Computed values

compound  case  functional  remark  activation barrier (from the adsorbed state) [eV]  transition-state energy (relative to the separated reactants) [eV]  reverse barrier (from the adsorbed products) [eV]
OH-terminated amorphous SiO2 (4.1 OH/nm²)  reaction O-Si(OMe)3* + H2O → O-Si(OH)(OMe)2* + MeOH (co-reactant's ligand exchange; following O-H* + Si(OMe)4 → O-Si(OMe)3* + MeOH; the grafted Si is bonded to one O of the surface), 1.45 nm² simulation cell  r2SCAN+rVV10  this method missed its lab check on barriers; a higher saddle may lie on the way; one patch of a glass that a learned potential made  0.98  0.46  0.60